LC-ωPBE-D3(BJ)/SMD//B3LYP-D4 gives the aqueous cleavage of the Si-H bond of SiH-H on an edge of a ten-atom cage cut from silicon and capped with H, as on a (100) face (a cluster model of silicon) by water (3 further explicit waters, in pure water, direct path with no adduct) (remark: this method missed its lab check) a Gibbs energy of the reactant complex relative to the separated reactants (25 °C) of 18.5 kJ/mol, a Gibbs energy of the transition state relative to the separated reactants (Si-O forms, Si-H breaks and 4 H transfers, 25 °C) of 134.2 kJ/mol and a Gibbs energy of the product complex relative to the separated reactants (25 °C) of -30.5 kJ/mol.

LAK on r²SCAN geometries gives a Zn atom (neighbours O at 1.92, 2.08, 2.11, 2.12 and 2.17 Å; nearest metal Ga at 2.90 Å; 2.27 Å from the defect) at interstitial H (charge +1; as a hydroxyl; nearest metals Zn at 2.3 Å, Zn at 2.4 Å, In at 2.5 Å, Ga at 2.7 Å and Ga at 3.4 Å) in amorphous InGaZnO4 of low density (5.53 g/cm³) (remark: such values missed their lab check; a learned potential made the glass) a quadrupole coupling C_Q of ⁶⁷Zn of -14.5 MHz and a field-gradient asymmetry η of 0.84.

PBEsol ΔSCF on HSE06 geometries predicts that a Si atom (bonded to 4 O at 1.62 to 1.66 Å; 4.8 Å into the amorphous SiO2 from the interface) in a stack of nitrided SiO2 on Si0.75Ge0.25(110) strained to Si (remark: atoms' shifts narrowly missed their lab check; one small model of the interface; the frozen core made Si's shifts 12% too large in test molecules; includes this model's interface dipole) has a core-level Si 2p binding-energy shift (relative to the mean line inside the Si0.75Ge0.25) of 3.75 eV, an initial-state part of the Si 2p shift (relative to the mean line inside the Si0.75Ge0.25) of 1.48 eV and a final-state (screening) part of the Si 2p shift (relative to the mean line inside the Si0.75Ge0.25) of 2.27 eV.

r²SCAN-D4//PBE0-D3(BJ) gives the gas-phase reaction Zn(NHMe)2 → Zn(NHMe) + NHMe (remark: not checked against measurements) a bond dissociation enthalpy at 298 K of 292.5 kJ/mol.

r²SCAN predicts that interstitial F in zinc-blende SiGe (space group F-43m) (an ordered alloy, charge -1, atom: Si with 1 F at 1.85 Å and 4 Ge at 2.41 to 2.52 Å, 1.8 Å from the defect) has a Bader charge of Si (ground state) of 0.91 e and a change in the Bader charge of Si (from the perfect crystal) of 0.56 e.

r²SCAN+rVV10 gives polar orthorhombic (Pca21) HfO2 with Ce on 37.5% of the cation sites (stress-free, one quasi-random Hf20Ce12O64 cell) (remark: not checked against measurements; the polar phase is strongly distorted) a Hill bulk modulus of 186 GPa and a Hill shear modulus of 83 GPa.

PBEsol on rescaled r²SCAN geometries predicts that a free-standing (100) slab, 0.69 nm thick, of tetragonal TaAs (space group I4_1md) (4 atomic layers) has a density of states at the Fermi level of 0.372 states/(eV atom).

ωB97M-V on a saddle from the learned potential OrbMol-v2 predicts that TiI4 + SiCl2 → Ti(SiCl2I)I3 (insertion, gas phase) (remark: not checked against measurements; DFT didn't confirm this saddle) has a transition-state electronic energy relative to the separated reactants (singlet path, step 1 of 2) of -19.5 kJ/mol and a transition-state electronic energy relative to the separated reactants (singlet path, step 2 of 2) of -77.3 kJ/mol.